DFT results

MACE-MPA-0 (machine-learned potential) predicts that Cu6Rh (space group R-3m, No. 166) has an elastic stiffness coefficient c11 of 234.5 GPa, an elastic stiffness coefficient c12 of 110.2 GPa, an elastic stiffness coefficient c13 of 81.45 GPa, an elastic stiffness coefficient c33 of 268.6 GPa and an elastic stiffness coefficient c44 of 28.11 GPa. r²SCAN predicts that Al2In2NP3 (space group P3m1, No. 156) (remark: doubtful: the cell is unstable against strain in DFT) has an elastic stiffness coefficient c11 of 50.18 GPa, an elastic stiffness coefficient c12 of 141.3 GPa, an elastic stiffness coefficient c13 of 53.34 GPa, an elastic stiffness coefficient c33 of 188.8 GPa and an elastic stiffness coefficient c44 of 31.48 GPa. MACE-MPA-0 (machine-learned potential) gives Pd2AsTe3 (space group P-3m1) an elastic stiffness coefficient c11 of 60.52 GPa, an elastic stiffness coefficient c12 of 41.85 GPa, an elastic stiffness coefficient c13 of 18.17 GPa, an elastic stiffness coefficient c33 of 32.29 GPa and an elastic stiffness coefficient c44 of 2.20 GPa. PET-OMat-S (machine-learned potential) predicts that Ti3Mo5 (space group P4/mmm) has an elastic stiffness coefficient c11 of 273.7 GPa, an elastic stiffness coefficient c12 of 133.3 GPa, an elastic stiffness coefficient c13 of 137.9 GPa, an elastic stiffness coefficient c33 of 251.1 GPa and an elastic stiffness coefficient c44 of -13.76 GPa. PET-MAD-S 1.6 (machine-learned potential) gives Bi2CdSn (space group Fm-3m, No. 225) an elastic stiffness coefficient c11 of 32.13 GPa, an elastic stiffness coefficient c12 of 57.77 GPa and an elastic stiffness coefficient c44 of 7.57 GPa. r²SCAN gives caesium niobate (space group R3m, No. 160) (remark: doubtful: the cell is unstable against strain in DFT) an elastic stiffness coefficient c11 of 144.0 GPa, an elastic stiffness coefficient c12 of 41.41 GPa, an elastic stiffness coefficient c13 of 9.99 GPa, an elastic stiffness coefficient c33 of 152.0 GPa and an elastic stiffness coefficient c44 of 6.66 GPa. PET-MAD-S 1.6+D3(BJ) (machine-learned potential) predicts that CaSbTe2F (space group P4/nmm) has an elastic stiffness coefficient c11 of 89.36 GPa, an elastic stiffness coefficient c12 of 44.91 GPa, an elastic stiffness coefficient c13 of 25.68 GPa, an elastic stiffness coefficient c33 of 63.32 GPa and an elastic stiffness coefficient c44 of -3.49 GPa. PET-OMat-S (machine-learned potential) predicts that ClF3Ta (space group Pm-3m, No. 221) has an elastic stiffness coefficient c11 of 365.8 GPa, an elastic stiffness coefficient c12 of 31.23 GPa and an elastic stiffness coefficient c44 of -3.02 GPa. SevenNet-l3i5 (machine-learned potential) predicts that AgAu2Sb (space group P4/mmm, No. 123) has an elastic stiffness coefficient c11 of 92.19 GPa, an elastic stiffness coefficient c12 of 87.64 GPa, an elastic stiffness coefficient c13 of 49.36 GPa, an elastic stiffness coefficient c33 of 132.3 GPa and an elastic stiffness coefficient c44 of -0.30 GPa. MACE-MPA-0 (machine-learned potential) predicts that CdZn7 (space group Fm-3m, No. 225) has an elastic stiffness coefficient c11 of 89.88 GPa, an elastic stiffness coefficient c12 of 45.88 GPa and an elastic stiffness coefficient c44 of -3.09 GPa. MACE-MPA-0 (machine-learned potential) predicts that Ag6AlZr (space group P4/mmm, No. 123) has an elastic stiffness coefficient c11 of 150.4 GPa, an elastic stiffness coefficient c12 of 26.66 GPa, an elastic stiffness coefficient c13 of 79.44 GPa, an elastic stiffness coefficient c33 of 120.7 GPa and an elastic stiffness coefficient c44 of 45.46 GPa. SOGGA gives Cu2Sb4Sr3Zn2 (space group P-3m1, No. 164) an elastic stiffness coefficient c11 of 115.0 GPa, an elastic stiffness coefficient c12 of 37.80 GPa, an elastic stiffness coefficient c13 of 29.67 GPa, an elastic stiffness coefficient c33 of 68.43 GPa and an elastic stiffness coefficient c44 of -9.28 GPa. MACE-MPA-0 (machine-learned potential) gives PbBeZn2Se4 (space group P3m1) an elastic stiffness coefficient c11 of 78.45 GPa, an elastic stiffness coefficient c12 of 38.33 GPa, an elastic stiffness coefficient c13 of 28.22 GPa, an elastic stiffness coefficient c33 of 90.91 GPa and an elastic stiffness coefficient c44 of -23.15 GPa. SevenNet-0 (machine-learned potential) gives Ga2LaSi2 (space group P-3m1, No. 164) (lattice parameters set to LaAl2Si2 values) an elastic stiffness coefficient c11 of 85.29 GPa, an elastic stiffness coefficient c12 of 46.03 GPa, an elastic stiffness coefficient c13 of 53.62 GPa, an elastic stiffness coefficient c33 of 82.91 GPa and an elastic stiffness coefficient c44 of -19.12 GPa. MACE-MPA-0 (machine-learned potential) gives SeTiZr3 (space group Pm-3m, No. 221) an elastic stiffness coefficient c11 of 208.2 GPa, an elastic stiffness coefficient c12 of 33.12 GPa and an elastic stiffness coefficient c44 of -0.81 GPa. MACE-MPA-0 (machine-learned potential) gives HoY2O4I (space group P4/mmm) an elastic stiffness coefficient c11 of 186.7 GPa, an elastic stiffness coefficient c12 of 60.51 GPa, an elastic stiffness coefficient c13 of 25.71 GPa, an elastic stiffness coefficient c33 of 88.17 GPa and an elastic stiffness coefficient c44 of -3.08 GPa. PET-OMAD-S (machine-learned potential) predicts that Al3As2N (space group P-3m1, No. 164) (remark: doubtful: the cell is unstable against strain in DFT) has an elastic stiffness coefficient c11 of 102.9 GPa, an elastic stiffness coefficient c12 of 162.4 GPa, an elastic stiffness coefficient c13 of 78.91 GPa, an elastic stiffness coefficient c33 of 210.5 GPa and an elastic stiffness coefficient c44 of 58.08 GPa. HSE gives LuFe2CoC (space group P4/mmm) (remark: doubtful: the cell is unstable against strain in DFT) an elastic stiffness coefficient c11 of 257.9 GPa, an elastic stiffness coefficient c12 of 67.71 GPa, an elastic stiffness coefficient c13 of 77.99 GPa, an elastic stiffness coefficient c33 of 225.7 GPa and an elastic stiffness coefficient c44 of -149.6 GPa. LDA+SOC predicts that Hf (space group Im-3m) (remark: doubtful: the cell is unstable against strain in DFT) has an elastic stiffness coefficient c11 of 86.54 GPa, an elastic stiffness coefficient c12 of 121.9 GPa and an elastic stiffness coefficient c44 of 46.11 GPa. GGA-PBEsol predicts that AuNaS (space group P63/mmc, No. 194) (remark: doubtful: the cell is unstable against strain in DFT) has an elastic stiffness coefficient c11 of 63.80 GPa, an elastic stiffness coefficient c12 of 158.1 GPa, an elastic stiffness coefficient c13 of 16.59 GPa, an elastic stiffness coefficient c33 of 37.68 GPa and an elastic stiffness coefficient c44 of 10.05 GPa. SevenNet-l3i5 (machine-learned potential) predicts that TiTlBr6 (space group R-3) has an elastic stiffness coefficient c11 of 3.17 GPa, an elastic stiffness coefficient c12 of 1.65 GPa, an elastic stiffness coefficient c13 of 2.11 GPa, an elastic stiffness coefficient c33 of 6.26 GPa and an elastic stiffness coefficient c44 of 0.56 GPa. SevenNet-l3i5 (machine-learned potential) gives La2PdAuO6 (space group R-3) an elastic stiffness coefficient c11 of 143.2 GPa, an elastic stiffness coefficient c12 of 160.3 GPa, an elastic stiffness coefficient c13 of 75.83 GPa, an elastic stiffness coefficient c33 of 129.5 GPa and an elastic stiffness coefficient c44 of -23.86 GPa. rVV10 predicts that GeTeZn (space group P3m1, No. 156) (lattice parameters set to HgGeTe values) has an elastic stiffness coefficient c11 of 24.72 GPa, an elastic stiffness coefficient c12 of -1.99 GPa, an elastic stiffness coefficient c13 of -3.73 GPa, an elastic stiffness coefficient c33 of 1.98 GPa and an elastic stiffness coefficient c44 of 0.29 GPa. MACE-MPA-0 (machine-learned potential) predicts that Li5NiTi2 (space group I4/mmm, No. 139) (remark: doubtful: the cell is unstable against strain in DFT) has an elastic stiffness coefficient c11 of 39.32 GPa, an elastic stiffness coefficient c12 of 54.53 GPa, an elastic stiffness coefficient c13 of 20.16 GPa, an elastic stiffness coefficient c33 of 67.18 GPa and an elastic stiffness coefficient c44 of 20.84 GPa.